Computed values

Q: What does rev-vdW-DF2 give for H2O on Cl-precovered Mo(321) (7.2 Cl/nm²) (1.11 nm² cell)?
A: The net charge of the adsorbed species by Bader analysis is 0.00 e, the work function change upon adsorption, ΔΦ is -0.37 eV and the maximum harmonic vibrational wavenumber of the adsorbate is 3534 cm⁻¹.